Formula; System; Theory; Remark; Quadrupole coupling C_Q of ¹⁷O [MHz]
amorphous InGaZnO₄ quenched at 3 K/ps; "O atom (bonded to 2 Ga and 1 Zn; 3.96 Å from the defect) at an O vacancy holding one H (charge -1; as H on metal; the missing O was bonded to 2 In and 1 Ga; nearest metals Ga at 1.5 Å, In at 1.8 Å, In at 2.3 Å, Zn at 3.1 Å and Zn at 3.2 Å)"; HSE06 on r²SCAN geometries; "such values missed their lab check; a learned potential made the glass; it may ionize in a larger cell; metals trap two of the electrons, and in HSE06 such forms are almost never as stable as charge +1"; 6.23